First-principles data

Calculations on the reaction NiCp2 → Ni(C5H5)* + C5H5* (NiCp2 = bis(cyclopentadienyl)nickel) on pristine (100) surface of TiN (1.16 nm² supercell) with r2SCAN+rVV10 (remark: this method missed its lab check on barriers; from a constrained structure, not a true saddle; the adsorbed molecule has a nearly broken bond) yield a transition-state energy relative to the adsorbed state of 0.42 eV.